Simulation summary

With LDA on r2SCAN+rVV10 geometries, we obtain for a freestanding (101)-oriented HfO$_{2}$ thin film 8 cation layers thick, cut from the ferroelectric orthorhombic Pca2_1 phase (4 adsorbed H$_{2}$O per face in a 36 Å² cell, negative face given 1 H⁺ taken from the positive face, polar direction c) (remark: not checked against measurements; the bare film is only metastable) an energy change from the bare film (per cell, taking up H2O, negative if favorable) of -14.546 eV. Calculations on a slab model of the tetragonal ZrO$_{2}$ (001) surface (P42/nmc, free-standing, 6 cation layers) (planes indexed using lattice constants 3.6, 3.6, 5.2 Å, after adsorption of 1 HF on each face of the 26 Å² cell) with PBEsol on r2SCAN+rVV10 geometries (remark: not checked against measurements; the film left that phase as it relaxed, and what it became depends on the search; the bare film is only metastable) yield an energy change from the bare film (per HF taken up, negative if favorable) of -2.237 eV. With one-shot HSE06 on r2SCAN+rVV10 orbitals and geometries, we obtain for a freestanding (011)-oriented Hf$_{0.5}$Zr$_{0.5}$O$_{2}$ thin film 8 cation layers thick, cut from the ferroelectric orthorhombic Pca2_1 phase (polar c axis, layer-by-layer Hf/Zr ordering, 3 adsorbed HCl per face per 37 Å² surface unit cell) (remark: not checked against measurements; includes the effect of the field from its faces' net charge; the bare film is only metastable; it may have no barrier to the lower form; only metastable) an energy change from the bare film (per HCl taken up, negative if favorable) of -1.283 eV.